Computed values

RuV2O7 [Fmmm] was studied in r²SCAN+rVV10, where its ρ equals 3.81 g/cm^3, its ΔE vs. competing phases equals 140 meV/atom and its cohesive energy of the solid equals 5.63 eV/atom.
AsGa<sub>2</sub>Pt<sub>3</sub> [Pnma] was studied in DFT-r2SCAN, where its ρ equals 13.58 g/cm^3, its ΔE vs. competing phases equals 44 meV/atom, its cohesive energy of the solid equals 4.87 eV/atom and its DOS(E<sub>F</sub>) equals 0.27 per eV per atom.